First-principles data

- scheelite-type sodium yttrium molybdate (I4̄): r2SCAN+rVV10 electron DOS mass 4.53 m₀, DOS effective mass md* for holes 6.93 m₀, closest approach in energy of the next band to the lowest conduction band in the vicinity of the CBM 0.34 eV, electron effective mass in the lightest direction 1.79 m₀, maximum directional electron effective mass 49.88 m₀, energy separation between the CBM and the opposite-spin conduction band edge 0.00 eV
- spinel ZnSc₂Se₄: r²SCAN formation energy -1.64 eV per atom